DFT results

compound	symmetry	system	theory	remark	result
ZnCu2W	P4/mmm	-	PET-OMat-S (machine-learned potential)	-	minimum optical phonon frequency ω_min at the Γ point (imaginary modes negative) 109.7 cm^-1
CdSbI	P21/m	-	r2SCAN+D3(BJ)	doubtful	minimum optical phonon frequency ω_min at the Γ point (imaginary modes negative) 15.18 cm^-1
ZnBeTe2	P-4m2	+1.5% equibiaxial strain in (001), other strain components zero	DFT-PBEsol	-	minimum optical phonon frequency ω_min at the Γ point (imaginary modes negative) 73.25 cm^-1; average high-frequency dielectric constant 8.223; long-wavelength refractive index n∞ averaged over polarisation directions 2.868
stannic sulfide	-	two-dimensional (2D) nanosheet, in-plane strain: +2.4%, biaxial	DFT (LDA)	-	minimum optical phonon frequency ω_min at the Γ point (imaginary modes negative) 195.8 cm^-1
Zn2CdMgSe2S2	Cm	-	hybrid DFT (HSE06)	-	minimum optical phonon frequency ω_min at the Γ point (imaginary modes negative) 44.34 cm^-1
Pt6MoNb	P4/mmm	-	MACE-MPA-0 (machine-learned potential)	-	minimum optical phonon frequency ω_min at the Γ point (imaginary modes negative) 79.21 cm^-1
Ir3Ti5	Im-3m	-	hybrid DFT (HSE06)	-	minimum optical phonon frequency ω_min at the Γ point (imaginary modes negative) 117.8 cm^-1
KAg3HfTe4	P-43m	-	AM05	-	minimum optical phonon frequency ω_min at the Γ point (imaginary modes negative) 37.40 cm^-1; average high-frequency dielectric constant 5.921; long-wavelength refractive index n∞ averaged over polarisation directions 2.433; signed birefringence (nε − nω) 0.000